- ZrBe2 in P6/mmm: r²SCAN net moment 0.00 μB/atom
- MgKP in No. 194: r2SCAN+rVV10 net moment 0.00 μB/atom
- Pt₃Ba₈As in No. 164: r²SCAN net moment 0.00 μB/atom
- Ga₂Tc₃Zr in No. 164: r²SCAN net moment 0.35 μB/atom
- PdZrRb₂As₂ in No. 137: r2SCAN+rVV10 net moment 0.00 μB/atom
- MgZnGe in P4/nmm: r2SCAN+rVV10 net moment 0.00 μB/atom
- Ga₃PtIr₂Zr₃ in No. 189: r²SCAN net moment 0.00 μB/atom
- HfMnCu₂S₄ in No. 6: r2SCAN+rVV10 net moment 0.00 μB/atom
- molybdenum(VI) oxide in No. 160: r2SCAN+D4 net moment 0.00 μB/atom
- Al₂AuCuTe₄ in No. 121: r²SCAN net moment 0.00 μB/atom
- MoTaTe₄ in No. 6: r2SCAN+rVV10 net moment 0.00 μB/atom
- Sc₂OS in No. 166: r²SCAN net moment 0.00 μB/atom
- CuBiBaS₃ in No. 129: GGA-PBE net moment 0.00 μB/atom
- Bi2MgI2 in R-3m: rev-vdW-DF2 net moment 0.00 μB/atom
- Hg₂Pd in No. 225: GGA-PBEsol net moment 0.00 μB/atom
- NiScP in No. 216: r2SCAN+rVV10 net moment 0.00 μB/atom
- NaN3 in C2/m: GGA-PBEsol net moment 0.00 μB/atom
- PtLuAs in No. 216: r2SCAN+D4 net moment 0.00 μB/atom
- CuMn₂Ba₂As₃ in No. 194: r²SCAN net moment 0.00 μB/atom
- ScAgSe₂ in No. 166: r2SCAN+rVV10 net moment 0.00 μB/atom
- Bi₂DyO₄Br in No. 123: r²SCAN (remark: 4f moments left out) net moment 0.00 μB/atom
- α-germanium monoselenide in No. 62: rev-vdW-DF2 net moment 0.00 μB/atom
- silver(I) iodide in No. 194: r²SCAN net moment 0.00 μB/atom
- NiMgF₆ in No. 148: r²SCAN net moment 0.00 μB/atom
- Ti₃LiP₄ in No. 12: r²SCAN net moment 0.00 μB/atom
- CdSbBr₂ in No. 164: r2SCAN+D4 net moment 0.00 μB/atom
- Li2PbGeS4 in I-42m: r²SCAN net moment 0.00 μB/atom
- orthorhombic perovskite yttrium cobaltite: r²SCAN net moment 0.00 μB/atom
- SrIn3Sn2 in Cmmm: r²SCAN net moment 0.00 μB/atom
- Rh3InPbSe2 in R-3m: r²SCAN net moment 0.00 μB/atom
- PtSnTe in Pca21: r²SCAN net moment 0.00 μB/atom
- BaRbP in No. 129: r2SCAN+rVV10 net moment 0.00 μB/atom